Calculated properties

At the RPBE//rev-vdW-DF2 level, breakdown of CH$_3$NH already adsorbed on Al/Ru-terminated RuAl(110) into CH$_3$* and NH* shows an activation barrier from the adsorbed reactant of 1.52 eV.

At the r²SCAN level, an O atom (bonded to 2 In and 2 Ga; 3.73 Å from the defect) at an O vacancy holding one H (charge +1; as H on metal; the missing O was bonded to 2 In, 1 Ga and 1 Zn; nearest metals In at 2.0 Å, In at 2.1 Å, Ga at 2.7 Å, Zn at 2.9 Å and Zn at 3.0 Å) in amorphous In-Ga-Zn oxide (In:Ga:Zn = 3:2:1) (remark: such values missed their lab check; a learned potential made the glass) shows a quadrupole coupling C_Q of ¹⁷O of 2.14 MHz and a field-gradient asymmetry η of 0.71.

According to r²SCAN, ZrO$_2$ in the tetragonal P42/nmc structure with Er replacing 6.25% of the cations, charge-balanced by vacancies on 1.56% of the O sites (-2% biaxial strain relative to the polar phase's (111) plane, lowest-energy orientation for this phase, one Zr$_{30}$Er$_2$O$_{63}$ SQS cell) (remark: the same calculation in r2SCAN+rVV10 missed its lab check) has an energy relative to the polar Pca21 film of -12.3 meV per formula unit.

At the LDA on r²SCAN+rVV10 geometries level, a shorted capacitor of wurtzite Al0.67Sc0.33N (0001) on Mo(110) and under Ti-ended TiN(111) (8 cation planes thick, ordered alloy with zigzag chains of the rarer cation, bcc Mo and rock-salt TiN strained to fit the film, abrupt single-domain model, polarized away from the top interface) (remark: the same calculation in HSE06 missed its lab check; the top electrode is strained by up to 5.6%) shows an electron barrier (interface that the polarization points away from) of 0.48 eV, an electron barrier (interface that the polarization points toward) of 1.14 eV, a hole barrier (interface that the polarization points away from) of 2.34 eV and a hole barrier (interface that the polarization points toward) of 1.69 eV.

According to PW6B95-D3(BJ)//ωB97X-D3(BJ), the gas-phase protolysis Rh(EtCp)(cod) + CH3OH → Rh(CH3O)(cod) + EtCpH (EtCpH: 1-ethylcyclopentadiene, cod: 1,5-cyclooctadiene) (remark: the same calculation in ωB97M-V missed its lab check on activation energies; the saddle lies below the separated products) has an activation enthalpy at 298 K (from separated reactants, singlet path) of 109.2 kJ/mol.

At the LAK on r²SCAN geometries level, an O atom (bonded to 1 In and 2 Ga; 3.22 Å from the defect) at an O vacancy holding one H (charge -1; as H on metal; the missing O was bonded to 1 In, 1 Ga and 1 Zn; nearest metals Ga at 1.5 Å, In at 1.8 Å, Zn at 2.3 Å, In at 3.4 Å and Ga at 3.6 Å) in amorphous In-Ga-Zn oxide (In:Ga:Zn = 1:4:1) (remark: such values missed their lab check; a learned potential made the glass; metals trap two of the electrons, and in HSE06 such forms are almost never as stable as charge +1) shows a quadrupole coupling C_Q of ¹⁷O of 5.99 MHz.

At the rev-vdW-DF2 level, PH adsorbed on Co/Si-terminated CoSi2(110) (remark: this method missed its lab check) shows a formation energy (against PH3(g) and H2(g)) of -0.93 eV.

According to ωB97M-V/C-PCM//B3LYP-D4, hydrolytic cleavage of the silicon–oxygen bond of the low-k organosilicate model compound Si(CH$_3$)$_3$-OH by H$_3$O⁺ in aqueous acid (3 additional explicit water molecules, 1 M etchant, direct pathway without adduct formation) (remark: this method missed its lab check; a lower path may exist; probably too high, as the hydronium must stay beside the bond) has a Gibbs energy barrier at 25 °C (largest rise from the reactants or any minimum reached first) of 68.6 kJ/mol and a log10 of the Eyring rate per bond in s⁻¹ (25 °C, 1 mol/L of etchant) of 0.8.

At the HSE06 + one-dimensional multiphonon theory level, Ca on Hf's site next to a vacancy of O in monoclinic HfO2 (P21/c) (on the O site with 3 Hf neighbours at a mean 2.08 Å, net spin 0 μB at charge +2 and 1 μB at charge +1, in a metastable form at charge +1) (remark: one charge is never the lowest (negative U); from an extrapolated curve; other routes probably dominate; such values missed their lab check badly, and real capture can be far faster) shows a direct multiphonon capture cross-section at 300 K (electron capture at charge +2) of 4.2e-15 cm², a direct multiphonon capture cross-section at 150 K (electron capture at charge +2) of 3.6e-15 cm², a direct multiphonon capture cross-section at 450 K (electron capture at charge +2) of 5.4e-15 cm², a direct multiphonon capture coefficient at 300 K (electron capture at charge +2) of 3.9e-08 cm³/s and an activation energy of the capture cross-section near 300 K (electron capture at charge +2) of 0.01 eV.

At the HSE06 on r²SCAN geometries level, an In atom (neighbours O at 2.08, 2.10, 2.13 and 2.23 Å; H at 1.89 Å; nearest metal In at 3.15 Å; 1.89 Å from the defect) at an O vacancy holding one H (charge 0; as H on metal; the missing O was bonded to 2 In and 1 Ga; nearest metals Ga at 2.0 Å, In at 2.0 Å, In at 2.1 Å, In at 3.7 Å and Ga at 3.7 Å) in amorphous In-Ga oxide (In:Ga = 1:1) (remark: a learned potential made the glass; it may ionize in a larger cell; this form is never the stable one in HSE06) shows a net s spin on the atom (in its PAW sphere) of -0.003 electrons, a net p spin on the atom (in its PAW sphere) of 0.011 electrons and a net d spin on the atom (in its PAW sphere) of 0.007 electrons.

At the harmonic transition-state theory on r²SCAN+rVV10//rev-vdW-DF2 level, the reaction Al(CH3CH(CH2)CH3)2Cl* → Al(CH3CH(CH2)CH3)2* + Cl* on Al/Cu-terminated θ-CuAl2(101) (remark: the same calculation in rev-vdW-DF2 missed its lab check on barriers) shows a log10 of the forward rate constant in s⁻¹ (200 °C) of 12.5, a log10 of the forward rate constant in s⁻¹ (300 °C) of 12.6, a log10 of the forward rate constant in s⁻¹ (400 °C) of 12.7, a log10 of the backward rate constant in s⁻¹ (300 °C, per site at unit coverages) of 12.0 and a log10 of the reaction probability per collision from the gas (300 °C) of 0.0.

According to PBEsol ΔSCF on r²SCAN geometries, substitutional Bi adjacent to substitutional N in Ge-I (at the measured lattice, charge 0, atom: Ge with 1 N at 1.95 Å and 3 Ge at 2.44 to 2.54 Å, 2.0 Å from the defect) (remark: such values missed their lab check; one k-point can split like atoms by about 0.3 eV) has a core-level Ge 2p binding-energy shift (relative to the perfect crystal) of 0.41 eV.

At the r²SCAN on HSE06 geometries level, substitutional Ru on the Zr site in baddeleyite (ZrO$_2$) (charge +2, spin 1, about C1 symmetry, nucleus: Zr with 7 O at 2.04 to 2.27 Å, 3.45 Å from the atom with the most spin) (remark: hardly checked against measurements for such a metal; the ground state is unsure; the isotropic part is numerically unsure by about 3 MHz; the isotropic part lacks core polarization; in a test radical the isotropic part was over 25% off the all-electron value) shows an isotropic ⁹¹Zr hyperfine coupling a of -4.75 MHz.

According to r²SCAN+rVV10, one CO2 molecule in a-TiSi$_2$O$_6$ (guest stationary in the most stable position of one cell, its centre 2.92 Å from the nearest atom of the empty glass, nearest guest–host pair O–O at 2.80 Å) (remark: a learned potential made the glass; for the intact gas, which may also react with the glass) has a harmonic wavenumber of the guest with the glass held still (highest mode) of 2410 cm-1, a harmonic wavenumber of the guest with the glass held still (2nd highest mode) of 1360 cm-1, a harmonic wavenumber of the guest with the glass held still (3rd highest mode) of 640 cm-1, a harmonic wavenumber of the guest with the glass held still (4th highest mode) of 640 cm-1, a harmonic wavenumber of the guest with the glass held still (5th highest mode) of 150 cm-1 and a harmonic wavenumber of the guest with the glass held still (6th highest mode) of 90 cm-1.

At the r²SCAN on HSE06 geometries level, substitutional N adjacent to substitutional S in cubic diamond (C) (charge +2, spin 1/2, about C3v symmetry, nucleus: C with 4 C at 1.52 to 1.54 Å, 5.35 Å from the atom with the most spin, mean of 3 alike) shows a net spin on the atom (in its Voronoi cell) of 0.008 electrons.

According to optB88-vdW on rev-vdW-DF2 geometries, an ordered monolayer of the carboxylic acid C5H10O2 (R-COOH → RCOO* + ½ H2, R = butyl) on bare Ni(111) (3.85 molecules per nm², 1 per cell) (remark: this kind of calculation missed its lab check; such changes were mostly too negative; noisy by about 0.05 eV) has a change in work function on coating of -1.32 eV.

At the DLPNO-CCSD(T)/CBS//B3LYP-D4 plus ωB97M-V/SMD solvation level, HF + Si(OH)$_3$(PH$_2$) → SiF(OH)$_3$ + PH$_3$ (in water) (1 mol dm⁻³ in pure water, undissociated forms, no explicit solvent) (remark: checked against only a few measurements; the continuum hydrates HF too weakly) shows a Gibbs energy of reaction at 25 °C of -130.9 kJ/mol.

At the r²SCAN+rVV10 on rescaled rev-vdW-DF2 geometries level, atomic S on the N-terminated ε-TaN(10-11) surface (1.2 sulfur atoms per square nanometre, energetically most favourable site) (remark: the same calculation in rev-vdW-DF2 missed its lab check on pure metals) shows an adsorption energy (S taken from gaseous H2S minus H2, negative if exothermic) of -3.20 eV.

At the r²SCAN ΔSCF on r²SCAN+rVV10 geometries level, an As atom (bonded to 2 H and C, and to Cu of the surface) of intact adsorbed AsH2(tBu) on pristine copper (111) substrate (adsorbate coverage of 1.14 per nm²) (remark: not checked against measurements) shows a core-level As 3d5/2 binding-energy shift (relative to As bonded to 2 H and C in gaseous AsH2(tBu), after adding the adsorbate-free surface's work function) of -0.62 eV, an initial-state part of the As 3d5/2 shift (relative to As bonded to 2 H and C in gaseous AsH2(tBu), after adding the adsorbate-free surface's work function) of 2.09 eV and a final-state (screening) part of the As 3d5/2 shift (relative to As bonded to 2 H and C in gaseous AsH2(tBu), after adding the adsorbate-free surface's work function) of -2.71 eV.

According to r²SCAN, an O atom (of a hydroxyl; neighbours In at 2.14 Å (which has 5 O), In at 2.28 Å (5 O), In at 2.34 Å (6 O); H at 1.027 Å; 1.03 Å from the defect) at interstitial H (charge +1; as a hydroxyl; nearest metals In at 2.6 Å, In at 2.7 Å, In at 2.7 Å, In at 2.9 Å and In at 2.9 Å) in amorphous In$_2$O$_3$ (remark: such values missed their lab check; a learned potential made the glass) has a quadrupole coupling C_Q of ¹⁷O of -3.33 MHz and a field-gradient asymmetry η of 0.58.

At the r²SCAN level, the 19 non-hydroxyl O atoms (those within 4 Å of the defect) at an O vacancy holding two H (charge +2; as one H on metal and a hydroxyl; the missing O was bonded to 1 Ga and 3 Zn; nearest metals Ga at 1.7 Å, Zn at 2.1 Å, Zn at 2.1 Å, Zn at 2.3 Å and Zn at 3.4 Å) in amorphous oxide of Ga and Zn in the atomic ratio 1:5 (remark: not checked against measurements; a learned potential made the glass; without the cell's charged background, about 0.2 eV higher per unit of positive charge) shows a mean initial-state O 1s binding-energy shift (relative to the same atoms without the defect) of 0.18 eV.

According to r²SCAN, a Si atom (bonded to 2 O at 1.66 to 1.76 Å, 1 N at 1.93 Å and 1 Ti at 2.56 Å; 2.9 Å from the defect's centre; 2.0 Å into the amorphous SiO2 from the electrode's outer plane) at H on O's site (2.0 Å into the amorphous SiO2 from the electrode's outer plane) in a stack of amorphous SiO$_2$ film with TiN(001) top and bottom electrodes and 1.7 × 10¹⁴ cm⁻² of extra oxygen (remark: one small model of the interface) has a Bader charge of Si (ground state) of 1.91 e and a gain of electrons on the atom with a core hole (in the bands within about 1 eV of the Fermi level) of 0.04.

At the HSE06 on r²SCAN geometries level, an In atom (bonded to 5 O; 3.75 Å from the defect) at interstitial H (charge +1; as a hydroxyl; nearest metals In at 2.6 Å, In at 2.7 Å, In at 2.8 Å, In at 2.9 Å and In at 3.1 Å) in amorphous oxide of In and Zn in the atomic ratio 5:1 (remark: such values missed their lab check, which had only other elements; a learned potential made the glass) shows a quadrupole coupling C_Q of ¹¹⁵In of 225 MHz.

According to HSE06, substitutional F on the N site adjacent to substitutional Zn on the Ga site in wurtzite GaN (P6$_3$mc) (charge 0, spin 1/2, about C1 symmetry, nucleus: Ga with 4 N at 1.94 to 1.95 Å, 3.16 Å from the atom with the most spin) (remark: this charge is never the stable one) has a quadrupole coupling eQVzz/h of ⁶⁹Ga of -2.92 MHz, a field-gradient asymmetry η of 0.63, a net spin on the atom (in its Voronoi cell) of 0.010 electrons, a net s spin on the atom (in its PAW sphere) of 0.004 electrons, a net p spin on the atom (in its PAW sphere) of 0.004 electrons and a net d spin on the atom (in its PAW sphere) of 0.002 electrons.

At the HSE06 level, N on O's site next to S on O's site in wurtzite ZnO (P63mc) (in its lowest form at each charge) (remark: not checked against measurements) shows a change in formation energy at a hydrostatic volume change of -1.5% (charge 0) of 179 meV, a change in formation energy at a hydrostatic volume change of +1.5% (charge 0) of -175 meV, a change in formation energy at -2% biaxial strain in the (001) plane (charge 0) of 296 meV, a change in formation energy at +2% biaxial strain in the (001) plane (charge 0) of -303 meV, a change in formation energy at -1% strain under uniaxial stress along [100] in the most favourable orientation (charge 0) of 38 meV and a change in formation energy at +1% strain under uniaxial stress along [100] in the most favourable orientation (charge 0) of -50 meV.

At the HSE06 ΔSCF on r²SCAN+rVV10 geometries level, an I atom (bonded to Si, and to Al of the surface) of intact adsorbed SiH2I2 on clean AlN(10$\bar{1}$0) (adsorbate coverage of 1.08 per nm²) (remark: not checked against measurements; at best metastable, as a reacted form is lower) shows a core-level I 3d5/2 binding-energy shift (relative to I bonded to Si in gaseous SiH2I2) of -1.78 eV.

At the r²SCAN+rVV10//rev-vdW-DF2 level, Pt(CH3)2(CO)2 adsorbed on Pt(111) (remark: the same calculation in rev-vdW-DF2 missed its lab check) shows an adsorption energy (negative if bound) of -3.23 eV and a formation energy (against Pt(s), CH4(g), H2O(g) and H2(g)) of 3.77 eV.

At the r²SCAN level, an O atom (bonded to 3 Ga; 3.13 Å from the defect) at an O vacancy (charge 0; the missing O was bonded to 1 In, 2 Ga and 1 Zn; nearest metals In at 1.6 Å, Ga at 1.7 Å, Ga at 2.3 Å, Zn at 2.8 Å and Ga at 3.4 Å) in amorphous In-Ga-Zn-O (In:Ga:Zn = 2:3:1) (remark: such values missed their lab check; a learned potential made the glass) shows a quadrupole coupling C_Q of ¹⁷O of 6.28 MHz and a field-gradient asymmetry η of 0.25.

According to harmonic transition-state theory on RPBE//rev-vdW-DF2, the reaction cyclo[CCHCHCHCH]* → cyclo[CCCHCHCH]* + H* on Al-terminated Ni2Al3(10-11) (remark: the barrier may be far too high, as the path may not begin at the reactant's lowest pose) has a log10 of the forward rate constant in s⁻¹ (200 °C) of -1.7, a log10 of the forward rate constant in s⁻¹ (300 °C) of 0.9, a log10 of the forward rate constant in s⁻¹ (400 °C) of 2.7 and a log10 of the backward rate constant in s⁻¹ (300 °C, per site at unit coverages) of -2.2.

According to DD-RSH-CAM, Mg in an interstitial position in zircon (ZrSiO$_4$) has a distance from the Mg atom to its nearest neighbour, O (charge +2) of 1.89 Å, a distance from the Mg atom to its nearest neighbour, O (charge +1) of 1.90 Å and a distance from the Mg atom to its nearest neighbour, O (charge 0) of 1.85 Å.

At the DD-PBE0 on HSE06 geometries level, Ag on Si's site in β-Si3N4 (P63/m) (charge -2, spin 1/2, about Cs symmetry, nucleus: Si with 4 N at 1.65 to 1.76 Å, 3.14 Å from the atom with the most spin, mean of 2 alike) (remark: the isotropic part lacks core polarization) shows an isotropic ²⁹Si hyperfine coupling a of 2.88 MHz and an axial ²⁹Si hyperfine coupling b (A∥ = a + 2b) of -0.79 MHz.

According to PBE0-D3(BJ)//ωB97X-D3(BJ), the gas-phase protolysis VCl4 + HI → VCl3I + HCl (remark: the same calculation in ωB97M-V missed its lab check on transition metals' reaction enthalpies) has a reaction enthalpy at 298 K of -1.1 kJ/mol.